First-principles data

Os3As2S4 (space group P21/c) by r2SCANh => net magnetic moment 0.00 μB/atom
OsC3O3ClF (space group P31) by PBE0 => net magnetic moment 0.00 μB/atom